Computed values

crystal	system	method	remark	C_Q(¹⁷O) [MHz]
amorphous-phase InGaZnO4	O atom (bonded to 2 In and 1 Ga; 3.99 Å from the defect) at an O vacancy (charge 0; the missing O was bonded to 1 Ga and 3 Zn; nearest metals Ga at 1.5 Å, Zn at 1.5 Å, Zn at 2.6 Å, Zn at 2.7 Å and Ga at 3.6 Å)	HSE06 on r2SCAN geometries	such values missed their lab check; a learned potential made the glass	5.72